| Compound | Space group | System | Theory | Remark | Result |
|---|---|---|---|---|---|
| bulk ZrF4 | C2/c | etch reaction ZrF4(s) + H2O(g) → ZrF3(OH)(g) + HF(g) | HSE06-D3(BJ)//r2SCAN+rVV10 | only r2SCAN+rVV10 has a lab check's verdict | overall reaction energy per atom removed 2.76 eV |
| individual Zn atom on an uncovered InAs(110) substrate | - | - | transition-state theory on HSE06//r2SCAN+rVV10 with r2SCAN+rVV10's prefactor | the same calculation in r2SCAN+rVV10 missed its lab check on barriers | rate per path of hopping in the easiest direction (25 °C) 36000 s⁻¹; rate per path of hopping in the easiest direction (100 °C) 1.4e+06 s⁻¹; rate per path of hopping in the easiest direction (250 °C) 9.6e+07 s⁻¹; rate per path of hopping in the easiest direction (400 °C) 9.9e+08 s⁻¹ |
| the gas-phase protolysis NiCp2 + HBr → NiCpBr + CpH | - | - | ωB97X-D3(BJ) | - | Ni-C distance (reacting bond in the first reactant) 2.19 Å; Ni-C Mayer bond order (reacting bond in the first reactant) 1.87; Hirshfeld charge on the Ni in the first reactant 0.23 e; H-Br distance (reacting bond in the second reactant) 1.42 Å; H-Br Mayer bond order (reacting bond in the second reactant) 0.99 |
| hexagonal gallium nitride | - | F interstitial defect complexed with the Ga vacancy (Fᵢ–V(Ga)), total spin moment of 1 μB in the -1 charge state and 0 μB in the -2 charge state | HSE06 hybrid DFT | such values missed their lab check | emission width at 0 K (electron capture at charge -1) 0.41 eV |